Cu2ZnSiSe2Te2 (Fmm2, No. 42) by PET-OMAD-S (machine-learned potential) → bulk modulus 62 GPa
SnSi3 (Cm) by PET-OMat-S (machine-learned potential) → bulk modulus 57 GPa
Nb2V3W3 (Cmmm, No. 65) by HISS → bulk modulus 235 GPa
Ti8Ru5Ir (P1, No. 1) by PET-OMat-S (machine-learned potential) → bulk modulus 190 GPa
Co4Al13 (Pnnm, No. 58) by DFT-PBEsol → bulk modulus 128 GPa
TiIr2In (P4/mmm, No. 123) by DFT-PBEsol → bulk modulus 209 GPa
ordered Sc2Mg0.75Zn0.25Ga (Pm-3m, No. 221) by PET-OMat-S (machine-learned potential) → bulk modulus 65 GPa
CaMg3F8 (Immm) by DFT-PBEsol → bulk modulus 88 GPa
B4As3P (P-43m) by MACE-MPA-0 (machine-learned potential) → bulk modulus 174 GPa
Lu2TlF7 (Cmmm) by PET-MAD-S 1.6 (machine-learned potential) → bulk modulus 67 GPa
Sc3VIr12 (Im-3m) by PET-OMat-S (machine-learned potential) → bulk modulus 232 GPa
Fr2PdBr6 (Fm-3m) by DFT-PBEsol → bulk modulus 11 GPa